## amorphous oxide of In and Zn in the atomic ratio 1:2, 48 Zn atoms, quenched structure 5, no defects
r²SCAN results
remark: not checked against measurements; a learned potential made the glass
standard deviation over atoms of the initial-state Zn 1s shift: 0.24 eV
lowest initial-state Zn 1s binding-energy shift (relative to their mean): -0.74 eV
highest initial-state Zn 1s binding-energy shift (relative to their mean): 0.54 eV

## a-InGaZnO (In:Ga:Zn = 3:2:1), 12 Zn atoms, quenched structure 3, no defects
r²SCAN results
remark: not checked against measurements; a learned potential made the glass
standard deviation over atoms of the initial-state Zn 1s shift: 0.19 eV
lowest initial-state Zn 1s binding-energy shift (relative to their mean): -0.34 eV
highest initial-state Zn 1s binding-energy shift (relative to their mean): 0.37 eV